compound	system	functional	remark	result
pristine TiN(100)	reaction TiCl4 → TiCl3* + Cl* at a full inhibitor layer of acetylacetone (enol) (bound by Hacac → C5H7O2* + ½ H2; 3.4 per nm²), less one molecule per cell,, surface cell area 1.78 nm², p = 10 Pa	transition-state theory on r2SCAN+rVV10	not checked against measurements; from a constrained structure, not a true saddle; the adsorbed precursor is ionized, so this holds only at about one per cell; the rate leaves out the wait in a deeper state, so may be far too fast; the top may be a constrained point on the way into the layer; with estimated vibrations	log10 of the prefactor of the reaction from the adsorbed state in s⁻¹ (250 °C) 11.5; log10 of the rate constant of the reaction from the adsorbed state in s⁻¹ (250 °C) 13.0
a-HfO<sub>2</sub> slab with 6.7 surface OH per nm²	(cyclopentadienyl)tris(dimethylamido)hafnium adsorbed on a full inhibitor layer of 1-octanethiol (bound by OctSH + OH* → C8H17S* + H2O; 4.2 per nm²), less one molecule per cell,, surface cell area 1.19 nm², p = 10 Pa	transition-state theory on optB88-vdW//r2SCAN+rVV10	not checked against measurements; one patch of a glass that a learned potential made; with estimated vibrations	log10 of the equilibrium fractional coverage by the intact molecule, ignoring reactions (250 °C) -4.5
bare W(110)	reaction MoO2Br2 → MoO2Br* + Br* at a full inhibitor layer of aniline (bound by aniline → C6H6N* + ½ H2; 2.7 per nm²), less one molecule per cell,, 1.48 nm² cell	rev-vdW-DF2//r2SCAN+rVV10	not checked against measurements	transition-state energy (relative to the separated reactants) -5.05 eV; activation barrier (from the adsorbed state) 0.22 eV; shift of the transition-state energy by the inhibitor (inhibited less uninhibited surface, each at its best site) -0.02 eV; reaction energy (from the separated reactants to the adsorbed products) -5.15 eV
Ru (0001), bare	reaction C6H17N2Si* → CH2* + C5H15N2Si* at a full inhibitor layer of bis(dimethylamino)dimethylsilane (bound by SiMe2(NMe2)2 → SiC6H17N2* + ½ H2; 1.9 per nm²), surface cell area 1.57 nm²	transition-state theory on r2SCAN+rVV10	this method missed its lab check on layers' densities and losses; with estimated vibrations	Arrhenius activation energy of the forward reaction (250 °C) 0.17 eV; log10 of the prefactor of the forward reaction in s⁻¹ (250 °C) 12.8; log10 of the rate constant of the forward reaction in s⁻¹ (250 °C) 11.1; log10 of the forward rate per site in s⁻¹, ignoring the reverse reaction (250 °C) 11.1
Cu (110), bare	reaction MoO2Cl2 → MoO2Cl* + Cl* at a full inhibitor layer of (dimethylamino)trimethylsilane (bound by SiMe3(NMe2) → SiC5H14N* + ½ H2; 1.9 per nm²), surface cell area 1.08 nm², p = 10 Pa	transition-state theory on optB88-vdW//r2SCAN+rVV10	not checked against measurements; from a constrained structure, not a true saddle; the top may be a constrained point on the way into the layer; with estimated vibrations	Arrhenius activation energy of the reaction from the adsorbed state (400 °C) 1.62 eV; log10 of the rate constant of the reaction from the adsorbed state in s⁻¹ (400 °C) 1.5; log10 of the reverse rate constant in s⁻¹ (400 °C) 1.1; log10 of the forward rate per site in s⁻¹, ignoring the reverse reaction (400 °C) -1.1
a-SiO<sub>2</sub> slab with 4.1 surface OH per nm²	reaction O-H* + Mn(iPr-amd)2 → O-Mn(iPr-amd)* + HiPr-amd (Mn(iPr-amd)2 = bis(N,N'-diisopropylacetamidinato)manganese), surface cell area 1.45 nm², p = 10 Pa	transition-state theory on HSE06-D3(BJ)//r2SCAN+rVV10	not checked against measurements; an upper limit; one patch of a glass that a learned potential made; the slab has a lower form	Arrhenius activation energy of desorption of the gaseous product (250 °C) 1.77 eV; log10 of the rate constant of desorption of the gaseous product in s⁻¹ (250 °C) 2.8